Calculated properties

- amorphous ZnInWO<sub>x</sub> (Zn:In:W = 69:24:7): r2SCAN+rVV10 (remark: a learned potential made the glass; this method failed its lab check; its conductivities tend to be low) vibrational thermal conductivity at 600 K in the Allen–Feldman model 0.806 W/(m·K)
- amorphous HfSiO4, Sn on Si's site, mean over sites: hybrid DFT (HSE06) (remark: this method missed its lab check; a learned potential made the glass) unrelaxed charge transition level from E<sub>VBM</sub>, +1 → 0 in the +1 geometry 2.29 eV, vertical charge transition level below the CBM, charge +1 to 0 3.65 eV, unrelaxed charge transition level from E<sub>VBM</sub>, -1 → 0 in the -1 geometry 1.74 eV, vertical charge transition level below the CBM, charge -1 to 0 4.20 eV, unrelaxed charge transition level from E<sub>VBM</sub>, -1 → -2 in the -1 geometry 5.12 eV, vertical charge transition level below the CBM, charge -1 to -2 0.82 eV
- amorphous SiPO<sub>x</sub> (Si:P = 90:10): DFT (r2SCAN) (remark: a learned potential made the glass) static relative permittivity ε<sub>r</sub> 4.094
- amorphous Sb25As23Ge12Se40: r2SCAN with HSE06's shift (remark: a learned potential made the glass; this method failed a lab check: Tauc gap, between like materials) computed E<sub>g</sub> (Tauc) 1.096 eV
- amorphous Ge40Ga11Se49: r2SCAN+rVV10 (remark: a learned potential made the glass; this method failed its lab check; its conductivities tend to be low) vibrational thermal conductivity at 100 K in the Allen–Feldman model 0.189 W/(m·K), vibrational thermal conductivity at 150 K in the Allen–Feldman model 0.205 W/(m·K), vibrational thermal conductivity at 200 K in the Allen–Feldman model 0.212 W/(m·K), vibrational thermal conductivity at 250 K in the Allen–Feldman model 0.215 W/(m·K), vibrational thermal conductivity at 400 K in the Allen–Feldman model 0.219 W/(m·K), vibrational thermal conductivity at 500 K in the Allen–Feldman model 0.220 W/(m·K)
- amorphous ZrO (atomic ratio Zr:O = 33.3:66.7), Zn<sub>i</sub> defect, average over sites, Fermi level at the valence band maximum (VBM), relative to hcp Zn metal: DFT (r2SCAN) (remark: the same calculation in HSE06 failed its lab check; a learned potential made the glass) E<sub>form</sub> for charge state +2 -3.81 eV, E<sub>form</sub> for charge state +1 -0.34 eV, E<sub>form</sub> for charge state 0 2.35 eV
- amorphous TaHfGeWO<sub>x</sub> (Ta:Hf:Ge:W = 37:35:22:6): r2SCAN+rVV10 (remark: a learned potential made the glass) ρ 7.16 g/cm³
- amorphous Si-Al-O-N (cation ratio Si:Al = 95:5, N/(N+O) = 0.85): r2SCAN+rVV10 (remark: a learned potential made the glass) ion-clamped dielectric constant 3.82, total static dielectric constant 8.09